Simulation summary

A neutral scandium vacancy (V_Sc) (next to 5 Al, 7 Fe and 4 Sc) in AlFeSc (space group Amm2) (36-atom simulation cell) was studied in r²SCAN, where its mean outward displacement of first-shell atoms from the defect site equals -0.029 Å and its maximum displacement of a host atom from its unrelaxed position equals 0.652 Å. Within PBEsol, a neutral V-on-Pd antisite in VPt6Pd (space group P4/mmm) (32-atom cell) is found to have a mean outward displacement of first-shell atoms from the defect site of -0.052 Å and a maximum displacement of a host atom from its unrelaxed position of 0.061 Å.